We ran LAK on r2SCAN geometries on an O atom (bonded to 2 Ga and 1 Zn; 2.56 Å from the defect) at an O vacancy (charge +2; the missing O was bonded to 1 In, 1 Ga and 1 Zn; nearest metals In at 2.3 Å, Zn at 2.4 Å, Ga at 2.7 Å, Zn at 2.9 Å and Zn at 3.5 Å) in amorphous InGaZnO4 of low density (4.75 g/cm³) (remark: such values missed their lab check; a learned potential made the glass; includes a lasting rearrangement of the glass) and found that its C_Q(¹⁷O) is 5.40 MHz.